{"compound": "Ir", "space_group": "Fm-3m", "system": "under a constant hydrostatic pressure of 4 GPa, in tension along [111], other stresses relaxed, stress and strain counted from the hydrostatic state", "method": "r²SCAN", "ρv² of the slowest elastic wave at 5% elongation [GPa]": 146.3, "ρv² of the slowest elastic wave at 7.5% elongation [GPa]": 116.8}
{"compound": "silicon", "space_group": "Fd-3m", "system": "under negative hydrostatic pressure", "method": "r²SCAN", "stiffness of the softest long-wavelength acoustic mode at 12% mean linear strain [GPa]": 36.4}
{"compound": "ruthenium aluminide", "space_group": "Pm-3m", "system": "(123)[11-1] shear loading, all other σij = 0", "method": "r²SCAN", "remark": "run without spin, though a magnetic state lies lower at the highest stress; past the first instability in r2SCAN", "minimum eigenvalue of the acoustic tensor at 21% shear strain [GPa]": 30.2, "minimum eigenvalue of the acoustic tensor at 24.5% shear strain [GPa]": 10.3}
{"compound": "tantalum metal", "space_group": "Im-3m", "system": "under [221] uniaxial tensile stress", "method": "r²SCAN", "ρv² of the slowest elastic wave at 17.5% elongation [GPa]": 12.3, "ρv² of the slowest elastic wave at 20% elongation [GPa]": 3.5}